Relaxed structures from a DFT study of an O vacancy near the interface of SiO2 on the polar faces of Al0.25Ga0.75N

They can include metastable forms and reference structures, such as a clean host or a free molecule. Learned potentials proposed many of the starting structures, and made any amorphous part.

A reaction's end (Al20Ga59H7N75O72Si33, charge +1), relaxed in r2SCAN:
266
Lattice="11.4786 0 0 -0.4415 11.4701 0 0.8757 -0.6175 24.9292" pbc="T T T"
N 8.571 7.206 0.508
N 2.252 8.871 0.477
N 4.608 11.011 0.532
N 5.441 7.856 0.612
N 9.385 4.151 0.661
N 6.235 4.928 0.707
N 3.256 5.77 0.742
N 0.156 6.439 0.688
N 7.208 1.898 0.814
N 1.022 3.4 0.841
N 7.787 10.326 0.829
N 1.868 0.428 0.872
N 10.373 1.13 0.931
N 4.13 2.714 0.941
N 10.756 9.58 0.864
Ga 4.087 9.262 1.182
Ga 6.77 0.073 1.31
Ga 3.744 0.844 1.283
Ga 11.139 4.698 1.339
Ga 8.05 5.42 1.255
Ga 1.859 7.079 1.341
Ga 10.33 7.729 1.278
Ga 7.236 8.513 1.302
Al 1.042 10.097 1.326
Ga 9.002 2.385 1.398
Ga 2.765 3.977 1.427
Al 5.007 6.171 1.399
Al 0.585 1.665 1.474
Ga 5.914 3.181 1.462
Al 9.481 10.86 1.455
N 8.033 5.458 3.225
N 10.284 7.73 3.234
N 7.155 8.484 3.238
N 4.11 9.211 3.19
N 1.101 9.998 3.224
N 6.768 0.092 3.263
N 3.732 0.857 3.258
N 0.624 1.654 3.328
N 8.968 2.407 3.334
N 2.804 4.008 3.35
N 11.163 4.697 3.28
N 5.002 6.217 3.276
N 1.959 7.023 3.285
N 9.441 10.799 3.317
N 5.916 3.218 3.373
Ga 1.956 0.345 3.889
Ga 10.321 1.131 3.94
Ga 4.128 2.659 3.931
Ga 9.388 4.209 3.927
Al 6.322 4.977 3.925
Al 3.258 5.751 3.924
Ga 0.153 6.479 3.911
Ga 8.517 7.229 3.9
Al 5.424 7.989 3.871
Al 2.385 8.774 3.898
Ga 10.782 9.515 3.891
Ga 7.653 10.283 3.913
Ga 4.573 11.019 3.902
Ga 7.204 1.875 3.955
Ga 1.027 3.444 3.957
N 1.944 0.35 5.826
N 6.329 4.976 5.812
N 3.235 5.76 5.815
N 8.525 7.251 5.845
N 5.418 8.029 5.774
N 2.41 8.745 5.814
N 10.778 9.519 5.826
N 10.32 1.119 5.867
N 7.19 1.841 5.888
N 4.12 2.655 5.867
N 0.997 3.452 5.88
N 9.443 4.219 5.868
N 0.186 6.454 5.865
N 7.622 10.313 5.864
N 4.601 11.009 5.866
Al 1.931 6.988 6.435
Al 6.766 0.091 6.483
Ga 3.707 0.847 6.48
Ga 0.619 1.629 6.482
Ga 8.979 2.402 6.462
Ga 5.9 3.189 6.493
Ga 2.786 3.961 6.465
Al 11.184 4.698 6.469
Ga 8.083 5.467 6.526
Ga 5.015 6.25 6.513
Ga 10.304 7.749 6.475
Ga 7.178 8.511 6.504
Al 4.147 9.26 6.458
Ga 1.062 10.04 6.467
Ga 9.43 10.787 6.458
N 11.188 4.669 8.348
N 1.936 6.962 8.329
N 6.766 0.11 8.376
N 3.681 0.89 8.432
N 0.656 1.58 8.421
N 8.981 2.388 8.377
N 5.871 3.229 8.443
N 2.819 3.92 8.396
N 10.283 7.773 8.415
N 4.186 9.235 8.367
N 1.074 10.098 8.427
N 9.443 10.771 8.389
N 8.042 5.446 8.473
N 5.067 6.247 8.501
N 7.141 8.484 8.464
Ga 2.388 8.761 8.925
Ga 10.314 1.105 8.983
Ga 7.214 1.909 9.033
Al 4.124 2.677 8.953
Ga 1.038 3.393 9.05
Ga 9.422 4.167 9.033
Ga 3.281 5.686 9.044
Ga 0.125 6.465 8.956
Ga 7.664 10.286 9.012
Ga 4.569 11.045 9.035
Al 1.966 0.373 9.055
Al 6.328 4.952 9.145
Ga 8.521 7.242 9.117
Ga 10.783 9.541 9.085
Al 5.429 8.01 9.159
N 4.097 2.727 10.79
N 10.309 1.119 10.885
N 9.441 4.103 10.942
N 0.161 6.489 10.877
N 2.369 8.686 10.856
N 7.701 10.291 10.927
N 2.002 0.389 11.004
N 7.265 1.914 10.981
N 1.003 3.308 10.992
N 3.212 5.722 11.029
N 4.542 11.022 11.02
N 6.326 4.931 11.105
N 8.544 7.242 11.054
N 5.352 8.077 11.147
N 10.834 9.578 11.082
Al 1.883 6.954 11.202
Ga 6.802 0.112 11.534
Ga 3.816 1 11.517
Ga 11.207 4.672 11.534
Al 0.559 1.538 11.571
Al 9.03 2.367 11.57
Ga 5.832 3.081 11.592
Ga 1.186 10.05 11.572
Ga 9.441 10.832 11.552
Ga 2.758 3.891 11.668
Ga 8.171 5.407 11.68
Ga 7.226 8.538 11.694
Al 3.953 9.333 11.664
Ga 4.986 6.215 11.813
Ga 10.337 7.74 11.755
O 5.099 1.97 13.042
O 2.711 9.722 13.108
O 11.722 0.94 13.183
H 2.812 3.783 13.186
O 6.946 -0.076 13.304
O 9.32 2.125 13.262
O 11.406 5.138 13.272
H 10.543 7.855 13.269
O 8.71 5.258 13.394
O 7.535 8.904 13.462
O 5.011 6.044 13.641
O 9.094 11.029 13.744
Si 10.308 1.073 13.97
Si 7.508 10.398 14.049
Si 10.102 5.231 14.203
Si 5.232 2.257 14.656
O 3.305 7.693 14.676
Si 3.016 9.271 14.688
O 6.409 3.398 14.794
O 4.388 10.056 14.947
Si 4.177 6.351 14.987
O 3.752 2.697 15.141
O 10.175 3.988 15.231
O 10.117 6.539 15.198
O 3.034 5.22 15.261
O 10.649 1.446 15.504
O 5.638 1.012 15.592
O 6.932 10.457 15.572
O 1.181 3.231 15.687
Si 2.718 3.733 15.821
O 1.847 9.552 15.771
O 7.787 5.548 15.93
Si 5.392 10.909 15.88
Si 11.095 2.942 16.015
Si 7.156 4.034 16.096
Si 8.967 6.643 16.311
O 5.092 6.555 16.357
O 8.609 8.232 16.529
O 10.875 9.645 16.638
O 8.168 2.963 16.767
Si 0.935 9.389 17.113
O 5.967 4.239 17.186
O 3.024 3.752 17.39
Si 9.433 9.369 17.352
O 4.919 10.554 17.382
O 10.664 3.049 17.586
Si 5.636 5.742 17.689
O 8.568 10.715 17.655
O 9.504 6.177 17.773
O 1.071 7.93 17.856
Si 9.114 2.938 18.095
O 1.409 10.521 18.193
O 6.961 6.253 18.541
Si 3.154 4.609 18.728
O 4.426 5.617 18.75
O 9.843 8.872 18.848
Si 5.366 -0.405 18.913
O 8.952 1.562 18.909
O 1.858 5.558 18.911
Si 8.459 0.036 18.983
Si 8.48 5.754 18.956
O 4.444 0.927 19.066
O 8.625 4.141 19.085
O 6.878 0.029 19.198
Si 1.419 7.08 19.21
Si 1.623 -0.374 19.699
O 3.358 3.447 19.826
O 2.012 1.186 19.852
O 2.645 7.843 19.947
O 4.455 9.82 19.873
Si 3.488 1.85 20.012
O 11.129 10.877 20.122
O 11.645 6.906 20.242
Si 9.92 9.818 20.17
O 8.983 6.437 20.342
O 8.6 10.725 20.288
Si 3.23 9.144 20.699
O 2.079 10.278 20.776
Si 10.274 7.125 21.043
O 10.079 8.709 21.319
O 4.126 1.781 21.487
O 5.915 -0.072 22.197
O 3.573 8.675 22.241
Si 5.139 1.268 22.596
O 10.316 6.508 22.596
O 5.97 8.361 23.11
O 6.002 2.513 23.24
O 1.471 7.325 23.247
O 8.797 3.983 23.275
O 11.509 4.201 23.275
O 2.782 4.666 23.298
O 10.194 1.854 23.387
O 5.558 5.47 23.38
O 7.72 6.201 23.354
O 1.565 0.911 23.49
O 8.743 8.344 23.543
Ga 5.96 10.199 23.458
O 7.685 10.793 23.526
Ga 1.148 5.561 23.647
Si 2.622 8.392 23.559
O 10.334 10.357 23.595
Ga 7.043 3.99 23.698
Si 9.188 6.82 23.703
O 1.957 9.886 23.668
O 4.132 0.654 23.773
Si 10.212 3.404 23.771
H 3.842 6.867 23.755
Si 6.359 6.994 23.782
Ga 11.316 0.578 23.885
Si 4.002 5.415 23.949
Si 2.704 -0.043 24.048
Si 8.874 9.868 23.994
H 8.103 1.267 24.718
H 1.919 2.755 24.745
H 11.587 9.047 24.772
H 5.082 2.18 24.857

A reaction's end (Al20Ga59H7N75O72Si33, charge +1), relaxed in r2SCAN:
266
Lattice="11.4786 0 0 -0.4415 11.4701 0 0.8757 -0.6175 24.9292" pbc="T T T"
N 2.282 8.832 0.391
N 8.505 7.196 0.478
N 4.612 11.057 0.578
N 9.423 4.171 0.662
N 6.241 4.907 0.693
N 3.33 5.752 0.68
N 0.173 6.458 0.697
N 5.436 7.928 0.73
N 7.235 1.908 0.834
N 1.047 3.41 0.829
N 10.764 9.59 0.833
N 7.791 10.33 0.816
N 1.891 0.432 0.85
N 10.381 1.139 0.905
N 4.15 2.708 0.945
Ga 8.054 5.423 1.246
Ga 10.306 7.735 1.234
Ga 4.091 9.301 1.22
Ga 6.795 0.087 1.335
Ga 3.752 0.857 1.328
Ga 11.168 4.715 1.337
Ga 1.912 7.049 1.28
Ga 7.234 8.529 1.317
Al 1.057 10.082 1.29
Ga 9.025 2.402 1.392
Ga 2.799 3.992 1.399
Al 5.041 6.182 1.413
Al 9.486 10.868 1.431
Al 0.596 1.669 1.455
Ga 5.928 3.176 1.484
N 8.04 5.46 3.222
N 1.985 7.026 3.247
N 10.285 7.735 3.205
N 4.11 9.235 3.214
N 1.113 9.996 3.192
N 6.782 0.099 3.282
N 3.736 0.868 3.283
N 0.634 1.658 3.311
N 8.983 2.417 3.33
N 2.818 4.017 3.331
N 11.18 4.704 3.274
N 5.021 6.219 3.288
N 7.171 8.498 3.257
N 9.451 10.809 3.299
N 5.925 3.222 3.389
Ga 1.956 0.344 3.885
Ga 10.332 1.137 3.932
Ga 4.134 2.673 3.94
Ga 1.042 3.45 3.943
Ga 9.402 4.22 3.922
Al 6.335 4.982 3.934
Al 3.271 5.758 3.916
Ga 0.17 6.494 3.881
Ga 8.525 7.235 3.896
Al 5.435 8.001 3.871
Al 2.39 8.774 3.89
Ga 10.788 9.517 3.867
Ga 7.67 10.289 3.921
Ga 4.584 11.032 3.921
Ga 7.221 1.883 3.962
N 1.947 0.353 5.821
N 6.338 4.983 5.819
N 3.241 5.768 5.809
N 0.196 6.464 5.845
N 8.534 7.256 5.844
N 5.423 8.039 5.777
N 2.412 8.751 5.808
N 10.784 9.526 5.809
N 10.328 1.126 5.86
N 7.2 1.85 5.893
N 4.124 2.664 5.874
N 1.006 3.458 5.87
N 9.451 4.226 5.864
N 7.632 10.322 5.871
N 4.608 11.019 5.879
Al 1.936 6.995 6.429
Al 6.774 0.099 6.488
Ga 3.709 0.855 6.481
Ga 0.625 1.636 6.478
Ga 8.989 2.41 6.46
Ga 5.907 3.197 6.495
Ga 2.79 3.971 6.463
Al 11.193 4.709 6.456
Ga 8.092 5.475 6.525
Ga 5.021 6.258 6.51
Ga 10.313 7.756 6.466
Ga 7.186 8.518 6.503
Al 4.15 9.267 6.458
Ga 1.065 10.044 6.464
Ga 9.44 10.794 6.455
N 11.193 4.679 8.338
N 1.938 6.972 8.325
N 6.77 0.117 8.381
N 3.682 0.898 8.432
N 0.66 1.588 8.417
N 8.986 2.395 8.376
N 5.874 3.236 8.445
N 2.82 3.929 8.393
N 10.288 7.781 8.41
N 4.187 9.242 8.369
N 1.077 10.106 8.426
N 9.448 10.778 8.387
N 8.046 5.454 8.473
N 5.069 6.256 8.5
N 7.144 8.491 8.464
Ga 2.39 8.769 8.929
Ga 10.319 1.113 8.982
Ga 7.218 1.917 9.033
Al 4.125 2.686 8.95
Ga 1.04 3.402 9.045
Ga 9.427 4.175 9.027
Ga 3.282 5.696 9.041
Ga 0.128 6.473 8.953
Ga 7.668 10.292 9.011
Ga 4.57 11.054 9.036
Al 1.968 0.382 9.057
Al 6.329 4.96 9.142
Ga 8.526 7.25 9.114
Ga 10.787 9.548 9.084
Al 5.431 8.018 9.16
N 4.094 2.737 10.785
N 10.309 1.127 10.885
N 9.441 4.111 10.936
N 0.163 6.496 10.877
N 2.369 8.697 10.864
N 7.702 10.297 10.928
N 2.002 0.4 11.008
N 7.263 1.921 10.982
N 1.001 3.317 10.988
N 3.211 5.731 11.024
N 4.54 11.031 11.02
N 6.322 4.939 11.103
N 8.546 7.25 11.054
N 10.835 9.586 11.082
Al 1.883 6.963 11.205
N 5.352 8.084 11.152
Ga 6.8 0.118 11.533
Ga 3.818 1.011 11.528
Ga 11.206 4.679 11.531
Ga 9.441 10.839 11.549
Al 0.558 1.548 11.573
Al 9.028 2.376 11.566
Ga 5.827 3.088 11.584
Ga 1.186 10.062 11.579
Ga 2.756 3.901 11.661
Ga 8.168 5.413 11.671
Ga 7.227 8.545 11.696
Al 3.954 9.345 11.67
Ga 4.981 6.221 11.812
Ga 10.34 7.748 11.754
O 5.07 1.951 13.028
O 2.703 9.75 13.123
O 11.715 0.957 13.189
H 2.805 3.799 13.18
O 6.937 -0.074 13.305
O 9.31 2.133 13.258
O 11.387 5.132 13.274
H 10.547 7.861 13.268
O 8.689 5.245 13.389
O 7.53 8.909 13.468
O 4.972 6.028 13.64
O 9.088 11.035 13.74
Si 10.296 1.08 13.966
Si 7.503 10.404 14.052
Si 10.08 5.227 14.199
Si 5.197 2.241 14.642
O 3.24 7.673 14.633
Si 3.007 9.263 14.694
O 6.371 3.387 14.77
Si 4.123 6.344 14.974
O 4.41 9.994 14.956
O 3.714 2.683 15.121
O 10.146 3.995 15.241
O 10.088 6.543 15.184
O 2.996 5.204 15.278
O 10.615 1.446 15.507
O 5.59 0.99 15.577
O 6.932 10.473 15.579
O 1.142 3.221 15.699
Si 2.684 3.71 15.82
O 1.881 9.551 15.822
O 7.739 5.575 15.901
Si 5.382 10.894 15.88
Si 11.054 2.94 16.025
Si 7.11 4.057 16.062
O 5.026 6.582 16.346
Si 8.936 6.655 16.293
O 8.629 8.254 16.535
O 8.119 2.992 16.746
O 10.907 9.671 16.656
O 5.907 4.256 17.139
Si 0.956 9.39 17.158
O 2.996 3.694 17.391
Si 9.464 9.383 17.362
O 4.906 10.551 17.385
O 10.606 3.04 17.594
Si 5.568 5.749 17.664
O 8.596 10.728 17.658
O 9.448 6.165 17.754
O 1.037 7.915 17.883
Si 9.047 2.949 18.085
O 1.444 10.514 18.252
O 6.891 6.261 18.509
Si 3.104 4.568 18.719
O 4.36 5.596 18.726
O 8.845 1.576 18.896
O 1.78 5.485 18.895
Si 8.408 5.764 18.928
O 9.882 8.899 18.86
Si 4.943 10.958 18.945
Si 8.469 0.019 18.992
O 8.554 4.15 19.077
O 6.902 -0.123 19.244
O 4.507 0.846 19.181
Si 1.351 7.012 19.216
Si 1.701 -0.424 19.786
O 3.354 3.414 19.826
O 4.455 9.667 19.832
O 2.614 7.723 19.933
O 2.144 1.114 20.064
Si 3.601 1.841 20.093
Si 9.966 9.827 20.197
O 11.201 10.859 20.203
O 8.89 6.479 20.297
O 11.573 6.848 20.254
O 8.676 10.775 20.3
Si 3.247 8.993 20.691
O 2.13 10.153 20.813
Si 10.187 7.107 21.043
O 10.061 8.696 21.33
O 4.436 2.008 21.504
O 5.771 -0.269 22.131
O 3.545 8.449 22.22
H 4.902 3.721 22.402
Si 5.281 1.17 22.597
O 10.11 6.455 22.567
O 5.331 4.362 23.01
O 2.926 5.324 23.196
O 5.915 8.486 23.203
O 10.249 1.94 23.348
O 6.419 2.09 23.312
O 8.874 4.135 23.334
O 11.614 4.272 23.299
O 1.278 7.507 23.322
O 7.404 6.184 23.419
O 1.553 0.937 23.5
O 8.638 8.315 23.532
Si 2.57 8.43 23.529
Ga 5.97 10.255 23.532
O 7.693 10.838 23.53
O 2.072 9.967 23.586
O 10.304 10.355 23.57
O 4.13 0.769 23.725
Ga 7.119 3.802 23.703
Ga 1.173 5.708 23.667
Si 8.958 6.744 23.672
Si 10.295 3.479 23.776
Ga 11.288 0.584 23.858
Si 4.357 5.461 23.861
Si 6.084 7.092 23.906
Si 2.737 0.021 24.032
Si 8.845 9.841 23.971
H 8.081 1.264 24.738
H 1.91 2.745 24.735
H 11.582 9.033 24.739
H 5.111 2.114 24.863

A reaction's end (Al20Ga59H7N75O72Si33, charge +1), relaxed in r2SCAN:
266
Lattice="11.4786 0 0 -0.4415 11.4701 0 0.8757 -0.6175 24.9292" pbc="T T T"
N 2.288 8.839 0.389
N 8.513 7.191 0.487
N 4.623 11.07 0.575
N 9.417 4.165 0.674
N 6.255 4.907 0.72
N 3.319 5.754 0.673
N 0.165 6.455 0.693
N 5.437 7.941 0.692
N 7.234 1.91 0.847
N 1.048 3.412 0.833
N 10.764 9.585 0.837
N 7.795 10.335 0.828
N 1.887 0.43 0.852
N 10.379 1.141 0.911
N 4.153 2.714 0.943
Ga 10.311 7.733 1.245
Ga 4.083 9.32 1.214
Ga 6.799 0.095 1.348
Ga 3.749 0.865 1.316
Ga 11.162 4.71 1.339
Ga 8.051 5.413 1.258
Ga 1.905 7.055 1.265
Ga 7.262 8.533 1.331
Al 1.056 10.085 1.288
Ga 9.023 2.4 1.403
Ga 2.798 3.974 1.421
Al 5.048 6.176 1.387
Al 9.493 10.871 1.438
Al 0.595 1.669 1.456
Ga 5.931 3.181 1.493
N 8.045 5.463 3.234
N 1.985 7.027 3.235
N 10.287 7.736 3.21
N 4.113 9.237 3.202
N 1.115 9.997 3.191
N 6.784 0.1 3.29
N 3.736 0.87 3.276
N 0.636 1.659 3.313
N 8.985 2.417 3.34
N 2.82 4.018 3.339
N 11.181 4.704 3.276
N 5.017 6.23 3.267
N 7.172 8.497 3.258
N 9.454 10.809 3.305
N 5.924 3.222 3.399
Ga 1.959 0.345 3.883
Ga 10.335 1.138 3.937
Ga 4.137 2.67 3.945
Ga 1.04 3.45 3.948
Ga 9.403 4.22 3.929
Al 6.334 4.987 3.929
Al 3.272 5.764 3.912
Ga 0.173 6.493 3.881
Ga 8.529 7.233 3.904
Al 5.434 8.003 3.869
Al 2.391 8.775 3.884
Ga 10.792 9.518 3.871
Ga 7.673 10.292 3.927
Ga 4.583 11.036 3.92
Ga 7.222 1.886 3.97
N 1.949 0.353 5.82
N 6.336 4.988 5.815
N 3.243 5.771 5.805
N 0.198 6.465 5.845
N 8.536 7.259 5.848
N 5.424 8.04 5.773
N 2.415 8.751 5.802
N 10.787 9.526 5.811
N 10.33 1.126 5.864
N 7.201 1.851 5.899
N 4.125 2.665 5.877
N 1.007 3.458 5.872
N 9.453 4.228 5.869
N 7.634 10.323 5.873
N 4.609 11.02 5.877
Al 1.938 6.997 6.428
Al 6.775 0.1 6.491
Ga 3.71 0.855 6.484
Ga 0.628 1.636 6.481
Ga 8.991 2.41 6.465
Ga 5.908 3.2 6.496
Ga 2.792 3.973 6.463
Al 11.195 4.71 6.46
Ga 8.092 5.476 6.526
Ga 5.021 6.261 6.511
Ga 10.316 7.758 6.469
Ga 7.186 8.519 6.505
Al 4.151 9.268 6.457
Ga 1.068 10.045 6.465
Ga 9.444 10.794 6.459
N 11.195 4.68 8.34
N 1.94 6.973 8.322
N 6.771 0.117 8.382
N 3.684 0.898 8.432
N 0.663 1.588 8.419
N 8.988 2.395 8.379
N 5.876 3.238 8.444
N 2.822 3.931 8.393
N 10.291 7.782 8.411
N 4.189 9.242 8.367
N 1.08 10.107 8.425
N 9.451 10.777 8.389
N 8.047 5.455 8.472
N 5.071 6.257 8.499
N 7.145 8.491 8.464
Ga 2.391 8.769 8.929
Ga 10.321 1.113 8.984
Ga 7.219 1.918 9.033
Al 4.127 2.687 8.95
Ga 1.042 3.402 9.047
Ga 9.429 4.176 9.028
Ga 3.283 5.697 9.041
Ga 0.132 6.474 8.955
Ga 7.67 10.293 9.012
Ga 4.571 11.054 9.037
Al 1.971 0.381 9.061
Al 6.331 4.961 9.142
Ga 8.528 7.251 9.114
Ga 10.791 9.549 9.089
Al 5.432 8.019 9.159
N 4.096 2.737 10.783
N 10.312 1.127 10.885
N 9.443 4.111 10.936
N 0.166 6.497 10.878
N 2.372 8.695 10.862
N 7.705 10.297 10.927
N 2.006 0.4 11.009
N 7.264 1.922 10.982
N 1.002 3.317 10.989
N 3.212 5.731 11.023
N 4.542 11.031 11.02
N 6.325 4.939 11.1
N 8.548 7.25 11.052
N 5.353 8.085 11.149
N 10.84 9.587 11.085
Al 1.886 6.963 11.209
Ga 6.803 0.118 11.532
Ga 3.821 1.013 11.533
Ga 11.207 4.679 11.533
Al 0.561 1.546 11.574
Al 9.031 2.376 11.566
Ga 5.829 3.088 11.584
Ga 1.191 10.062 11.59
Ga 9.444 10.839 11.553
Ga 2.759 3.9 11.66
Ga 8.17 5.414 11.67
Ga 7.228 8.545 11.693
Al 3.955 9.344 11.666
Ga 4.984 6.221 11.809
Ga 10.341 7.748 11.756
O 5.069 1.948 13.026
O 2.685 9.753 13.116
O 11.717 0.951 13.188
H 2.809 3.793 13.177
O 6.942 -0.072 13.302
O 9.312 2.13 13.257
O 11.388 5.137 13.274
H 10.547 7.86 13.27
O 8.69 5.249 13.386
O 7.531 8.908 13.463
O 4.985 6.032 13.635
O 9.09 11.032 13.737
Si 10.298 1.077 13.966
Si 7.504 10.403 14.049
Si 10.08 5.228 14.2
Si 5.194 2.24 14.642
O 3.249 7.677 14.617
Si 3 9.263 14.687
O 6.37 3.384 14.768
O 4.4 10.005 14.934
Si 4.127 6.344 14.965
O 3.712 2.684 15.117
O 10.143 3.99 15.233
O 2.992 5.208 15.243
O 10.087 6.54 15.188
O 10.617 1.443 15.506
O 5.59 0.989 15.575
O 6.926 10.467 15.572
O 1.14 3.223 15.683
Si 2.68 3.72 15.804
O 1.872 9.54 15.815
O 7.739 5.567 15.899
Si 5.376 10.89 15.871
Si 11.056 2.94 16.019
Si 7.108 4.05 16.063
O 5.023 6.573 16.341
Si 8.931 6.649 16.295
O 8.615 8.246 16.53
O 8.119 2.984 16.743
O 10.896 9.65 16.652
O 5.906 4.251 17.14
Si 0.946 9.375 17.152
O 2.989 3.729 17.371
Si 9.45 9.373 17.357
O 4.9 10.53 17.369
O 10.608 3.043 17.587
Si 5.564 5.744 17.665
O 8.587 10.721 17.651
O 9.445 6.164 17.757
O 1.041 7.904 17.88
Si 9.051 2.945 18.08
O 1.427 10.496 18.246
O 6.891 6.256 18.507
Si 3.102 4.571 18.719
O 4.357 5.601 18.726
O 8.859 1.57 18.888
O 1.782 5.492 18.913
Si 8.404 5.755 18.93
O 9.861 8.886 18.857
Si 4.923 10.972 18.922
Si 8.454 0.02 18.979
O 4.465 0.845 19.121
O 8.555 4.143 19.073
O 6.883 -0.094 19.214
Si 1.358 7.02 19.223
Si 1.678 -0.428 19.774
O 3.332 3.399 19.798
O 4.449 9.684 19.823
O 2.096 1.116 20.011
O 2.61 7.741 19.953
Si 3.564 1.827 20.064
Si 9.939 9.82 20.19
O 11.182 10.839 20.199
O 8.891 6.461 20.305
O 11.573 6.866 20.254
O 8.647 10.766 20.289
Si 3.249 9.021 20.693
O 2.124 10.173 20.814
Si 10.185 7.109 21.034
O 10.027 8.693 21.33
O 4.348 1.92 21.478
O 5.768 -0.241 22.11
O 3.571 8.492 22.23
Si 5.244 1.196 22.577
O 10.14 6.463 22.569
O 5.428 4.397 23.137
O 5.997 8.597 23.14
O 2.823 5.082 23.205
O 6.413 2.033 23.34
O 11.553 4.258 23.292
O 1.346 7.451 23.296
O 10.201 1.927 23.369
O 8.828 4.145 23.369
O 7.43 6.241 23.386
O 1.544 0.941 23.506
Si 2.582 8.436 23.527
Ga 5.99 10.366 23.531
O 7.735 10.872 23.54
H 4.84 6.634 23.623
O 8.663 8.319 23.566
O 2.026 9.953 23.601
O 10.33 10.35 23.586
O 4.128 0.738 23.737
Ga 7.059 3.767 23.701
Ga 1.13 5.671 23.662
Si 8.999 6.741 23.678
Si 10.245 3.47 23.788
Ga 11.28 0.595 23.861
Si 4.243 5.116 23.853
Si 6.271 7.266 23.886
Si 2.724 0.014 24.029
Si 8.865 9.855 23.984
H 1.918 2.747 24.738
H 11.578 9.041 24.744
H 8.08 1.271 24.751
H 5.128 2.121 24.859
